First-principles data

- sodium rhenium oxide (NaReO4) in No. 88: r2SCAN modulus of rigidity 16 GPa, elastic modulus 41 GPa
- zirconium nitride (Zr4N) in No. 10: r2SCAN modulus of rigidity 61 GPa, elastic modulus 156 GPa
- indium molybdenum oxide (In2MoO6) in No. 136: r2SCAN+U modulus of rigidity 75 GPa, elastic modulus 199 GPa
- NaAg3O2 in Ibam: r2SCAN modulus of rigidity 16 GPa, elastic modulus 44 GPa
- Cu6FeSnS8 in F-43m: r2SCAN modulus of rigidity 24 GPa, elastic modulus 66 GPa
- Ag2CdSiS4 in Pmn21: r2SCAN modulus of rigidity 16 GPa, elastic modulus 45 GPa
- Ba5O13As3 in No. 176: r2SCAN modulus of rigidity 27 GPa, elastic modulus 71 GPa
- Cs2GeI2Cl4 in No. 139: r2SCAN modulus of rigidity 6 GPa, elastic modulus 15 GPa